Simulation summary

With HSE06+D3, we obtain for an ultrathin sheet of MgTe (magnesium telluride) [No. 166] (4 layers) an electron affinity of 3.0 eV.